Computed values

Q: What does r2SCAN give for SrLa2Mn6Ge6 [I4/mmm]?
A: The d ln M/d ln V is 0.50 and the bulk modulus (K) is 71.6 GPa.